* Ca5MgNi4 (C2/m): r2SCAN elastic constant C44 13.8 GPa, elastic constant C55 20.4 GPa, elastic constant C66 17.2 GPa, elastic constant C15 0.0 GPa, elastic constant C25 3.0 GPa, elastic constant C35 -2.7 GPa
* Y3CuGa3Ge2 (P-62m): r2SCAN elastic constant C11 124 GPa, elastic constant C12 64.7 GPa, elastic constant C13 54.9 GPa, elastic constant C33 170 GPa, elastic constant C44 65.3 GPa
* CaCuAu (C2/m): r2SCAN zz component of the Ca electric-field-gradient tensor in its principal axis system 0.21 ×10²¹ V/m², calcium electric field gradient (EFG) asymmetry parameter 0.66, absolute value of eQV_zz/h at the calcium nucleus 0.203 MHz, highest nuclear quadrupole resonance frequency of calcium 0.042 MHz, zz component of the Cu electric-field-gradient tensor in its principal axis system 3.14 ×10²¹ V/m², copper electric field gradient (EFG) asymmetry parameter 0.05
* Y3In4Ge (I4/mcm): r2SCAN number of electrons in occupied 4d states per Y atom 2.2, normalized first moment of the occupied Y 4d projected density of states about E_F -1.91 eV, number of electrons in occupied 5s states per In atom 1.1, normalized first moment of the occupied In 5s projected density of states about E_F -5.65 eV, number of electrons in occupied 5p states per In atom 2.1, normalized first moment of the occupied In 5p projected density of states about E_F -2.59 eV
* BaSrZnSe3 (Pnma): r2SCAN+rVV10 zz component of the Ba electric-field-gradient tensor in its principal axis system -2.69 ×10²¹ V/m², barium electric field gradient (EFG) asymmetry parameter 0.68, absolute value of eQV_zz/h at the barium nucleus 15.4 MHz, highest nuclear quadrupole resonance frequency of barium 8.26 MHz, zz component of the Sr electric-field-gradient tensor in its principal axis system 3.17 ×10²¹ V/m², strontium electric field gradient (EFG) asymmetry parameter 0.64
* LaGa2Al (Amm2): r2SCAN elastic constant C11 152 GPa, elastic constant C12 39.5 GPa, elastic constant C13 38.7 GPa, elastic constant C22 104 GPa, elastic constant C23 48.2 GPa, elastic constant C33 111 GPa
* hexagonal tantalum disilicide: r2SCAN real part of the dielectric function at 633 nm 20, imaginary relative permittivity (2nk) at 633 nm 15
* CaRhPdSn2 (P4/nmm): r2SCAN ε_2 at 3 eV excluding the intraband (Drude) term 6.6, ε_2 at 5 eV excluding the intraband (Drude) term 6.3
* Sr3YB24 (Pmmm): r2SCAN resistivity–mean free path product along the worst axis 163 ×10⁻¹⁶ Ω m²
* Mo5Cr3 (Cmmm): r2SCAN g(E_F) 0.53 per eV per atom
* CuNiCo4S8 (F-43m): r2SCAN zz component of the Cu electric-field-gradient tensor in its principal axis system -0.14 ×10²¹ V/m², copper electric field gradient (EFG) asymmetry parameter 0.00, absolute value of eQV_zz/h at the copper nucleus 0.755 MHz, highest nuclear quadrupole resonance frequency of copper 0.378 MHz, zz component of the Ni electric-field-gradient tensor in its principal axis system 0.93 ×10²¹ V/m², nickel electric field gradient (EFG) asymmetry parameter 0.00
* Sn2SeS3 (P-1): r2SCAN+rVV10 band-gap shift per unit pressure -180 meV/GPa, computed dE_g/d ln V 4.33 eV, bulk modulus of elasticity 24.1 GPa
* LaInSnGe (Pmmm): r2SCAN ⟨V_Bader⟩(La) 22.4 Å³, ⟨V_Bader⟩(In) 25.1 Å³, ⟨V_Bader⟩(Sn) 28.3 Å³, ⟨V_Bader⟩(Ge) 26.1 Å³
* Li2BaSe2 (I4/mmm): r2SCAN VB1–VB2 splitting 0.25 eV
* La3BiTe6 (Cmc21): r2SCAN+rVV10 ΔH_f -1.4 eV atom⁻¹
* Fe2Sb3Te (Pm): r2SCAN (remark: metallic, and in good metals electrons carry most of the heat) Pugh ratio (K/G) 1.19, longitudinal sound velocity 4.27 km/s, shear sound velocity 2.69 km/s, average sound velocity 2.96 km/s, Debye temperature θ_D 319 K, minimal lattice thermal conductivity (k_min) 0.70 W/(m K)